First-principles data

interstitial O at a Σ9 (221)[1$\bar{1}$0] symmetric tilt grain boundary in CsCl-prototype NiAl, most stable site, one solute atom per 0.74 nm²
functional: DFT (r2SCAN)
shortest O-Al distance from the solute: 1.81 Å
shortest O-Ni distance from the solute: 2.04 Å
Voronoi volume of the O solute: 10.1 Å³